Computed values

We ran r2SCAN on orthorhombic Al1 Hf2 Zr1 (space group Pmm2) and found that its density of states within about 0.4 eV of the Fermi level is 0.854 states/eV per atom.
When the (001) surface of rutile SnO2 (space group P42/mnm) (8.0 Å film) is calculated with LDA, the surface energy is 2.3 J/m2.